First-principles data

the (10-2) Tutton salt Cs2Mn(SO4)2·6H2O surface (top layer H, then H and H) was studied in r2SCAN+U, where its calculated Eg(surface) equals 4.19 eV.

Within r²SCAN, the (101) tetragonal CdGeN2 surface [I-42d] (top layer a half layer of N, then Cd) is found to have a height of occupied surface states above the valence-band maximum (VBM) of 0.28 eV and a mean of the two principal surface stresses (tension positive) of -0.1 N/m.

N incorporated on the O sublattice in monoclinic AgPO3 [P21/c] (site 4e at 0.43 0.63 0.29, in the growth that favours it most) was studied in r2SCAN with HSE06 band edges (remark: further charges may be stable), where its defect formation energy of the 0 charge state for EF at the valence band edge equals 2.82 eV and its defect formation energy of the -1 charge state for EF at the valence band edge equals 4.06 eV.

Mg incorporated on the Ga sublattice in orthorhombic Ga2CaSe4 [Fddd] (site 32h at 0.08 0.3 0.25) was studied in r2SCAN with HSE06 band edges (remark: further charges may be stable), where its ZPL position for electron capture by a center of charge 0 equals 2.57 eV, its reorganization energy for electron capture by the q = 0 defect equals 0.51 eV, its mean phonon energy of the q → q − 1 electron-capture transition with q = 0 equals 24 meV, its lower-bound estimate of the Huang–Rhys parameter S for electron trapping in charge state 0 equals 21.4, its classical energy barrier to non-radiative electron capture by the defect in charge state 0 equals 2.05 eV and its photoluminescence peak energy for radiative recombination of a conduction-band electron with the defect in charge state 0 equals 2.06 eV.